r2SCAN meta-GGA run on GaAl2BAs4 (space group Pm), neutral Ga vacancy, 32-atom cell, from the pure elements finished: defect formation enthalpy ΔHf = 3.4 eV